Simulation summary

We ran r²SCAN on MnTiH$_{4}$ (space group No. 123) and found that its crystallographic density D$_{x}$ is 4.30 g cm⁻³, its E$_{hull}$ (compound itself excluded from the hull) is 11 meV/atom, its atomization energy per atom is 3.16 eV/atom and its total DOS at the Fermi energy is 0.23 per eV per atom. When Na5Zr2F13 (space group C2/m) is calculated with HSE06, the calculated smallest direct gap is 8.61 eV. When Co3Hf2F15 (space group P2/m) is calculated with r2SCAN+U, the largest local moment is 3.06 μB, the magnetization is 0.00 T and the FM stabilisation energy against the most favourable competing order is -51 meV per magnetic atom. In experiments on K2S2O7 (monoclinic, C2/c), the density is 2.512 g/cm³. When K2S2O7 (space group Imm2) is calculated with HSE06, the calculated smallest direct gap is 6.84 eV, the crystallographic density D$_{x}$ is 2.19 g cm⁻³ and the E$_{hull}$ (compound itself excluded from the hull) is 55 meV/atom. We ran PBE on TmZrPd4Sn2 (space group P4/mmm) (remark: 4f moments left out) and found that its magnetization M is 0.0 μ_B/atom. We ran r2SCAN+rVV10 on ZnCsP (space group No. 194) and found that its formation enthalpy is -0.5 eV/atom. When CuCd$_{2}$P$_{2}$O$_{8}$ (space group No. 2) is calculated with r²SCAN, the magnetization M is 0.0 μ_B/atom. When Ca$_{3}$K$_{2}$O$_{4}$ (space group No. 166) is calculated with r2SCAN+rVV10, the magnetization M is 0.0 μ_B/atom. We ran HSE06 on Re$_{2}$FeO$_{8}$ (space group No. 164) and found that its HSE06 band gap is 1.47 eV. We ran r2SCAN+rVV10 on IrHgTe$_{2}$Cl (space group No. 7) and found that its crystallographic density D$_{x}$ is 9.47 g cm⁻³ and its atomization energy per atom is 3.40 eV/atom. In the lab, CaF2 (Fm-3m) shows a cohesive energy of 5.36 eV per atom (heats of formation). In the lab, CaF2 (fluorite, Fm-3m) shows a density of 3.2 g/cm³ (specific gravity). We ran r²SCAN on orthorhombic CaF$_{2}$ (spin polarization neglected) and found that its crystallographic density D$_{x}$ is 3.52 g cm⁻³ and its atomization energy per atom is 5.49 eV/atom. When UNbO$_{6}$H$_{2}$ (space group No. 4) is calculated with r2SCAN+rVV10, the volume is 12 Å³ per atom.